When BaAgAlF6 in P312 (at 6 GPa) is calculated with DFT (PBEsol), the electron effective mass m* is 0.57 m_e.

We ran SevenNet-l3i5+D3(BJ) (machine-learned potential) on triclinic C5H8BrIN2OTe in P-1 and found that its atomic volume is 13.4 A^3/atom.

We ran r2SCAN meta-GGA on monoclinic Pd2PtC2 in C2 (constrained to the Pd2PtB2 lattice) and found that its theoretical band-gap energy is 0.00 eV.

We ran BEEF-vdW on CuAgSbO3 in Pc and found that its theoretical Eg (direct) is 1.280 eV.

When orthorhombic NbMoAgAl5 in Pmm2 is calculated with PET-OMAD-S (machine-learned potential), the atomic volume is 15.5 A^3/atom.

We ran DFT (PBEsol) on orthorhombic Fe3PtPdNi7 in Pmmm and found that its atomic volume is 11.5 A^3/atom.

We ran r2SCAN meta-GGA on trigonal CoRuF6 in P312 and found that its atomic volume is 11.8 A^3/atom.

We ran HSE06+D3 on monoclinic Bi2Sb2STe5 in P2/m ((001) biaxial strain, ε = +0.5%) and found that its longest Bi–X distance (X = first-shell neighbor) is 3.175 Å and its strain perpendicular to the (001) plane is -0.639 %.